Computed values

At the r²SCAN+rVV10 level, Zr3Te4 [C2/m] shows a shortest Zr–Te bond length of 2.88 Å. According to DFT (r2SCAN), Na3In3SnS8 [R-3m] has a shortest Sn–S bond length of 2.58 Å, a shortest In–S bond length of 2.63 Å and a shortest Na–S bond length of 2.89 Å. According to r²SCAN+rVV10, RbTlHfS3 [P21/m] has a shortest Hf–S bond length of 2.45 Å, a shortest Tl–S bond length of 2.93 Å and a shortest Rb–S bond length of 3.27 Å. According to r²SCAN+rVV10, PuSrI4 [C2/m] has a shortest Pu–I bond length of 3.22 Å and a shortest Sr–I bond length of 3.27 Å.